DFT results

Compound; Symmetry; System; Method; Result
Ag2BaTe2; I4/mmm; element: Ag; PET-OMAD, harmonic (on a structure that the potential relaxed and DFT didn't); "lowest Γ-point optical phonon frequency from a machine-learned potential (negative if imaginary) 54 cm^-1; highest zone-centre mode wavenumber from an ML force field neglecting LO/TO splitting 125 cm^-1; phonon ω_min over cell-doubling q (ML potential, < 0 if imaginary) 26 cm^-1; frequency of the most unstable phonon mode with a machine-learned interatomic potential (negative, or 0 if all modes are stable) 0 cm^-1; upper limit of the phonon spectrum predicted by an ML potential 136 cm^-1; mean phonon frequency ⟨ω⟩ (MLIP) 79 cm^-1"
ZnInGa2; R-3m; -; PET-OMAD, harmonic (on a structure that the potential relaxed and DFT didn't); "lowest Γ-point optical phonon frequency from a machine-learned potential (negative if imaginary) 51 cm^-1; highest zone-centre mode wavenumber from an ML force field neglecting LO/TO splitting 191 cm^-1; phonon ω_min over cell-doubling q (ML potential, < 0 if imaginary) -47 cm^-1; frequency of the most unstable phonon mode with a machine-learned interatomic potential (negative, or 0 if all modes are stable) -47 cm^-1; upper limit of the phonon spectrum predicted by an ML potential 191 cm^-1"